crystal  space group  theory  Im ε_inter at ħω = 3 eV  Im ε_inter at ħω = 5 eV
Ni2Fe2W  C2/m, no. 12  r2SCAN  26  9.6
YLa2Te3  Immm, no. 71  r2SCAN+rVV10  1.8  9.6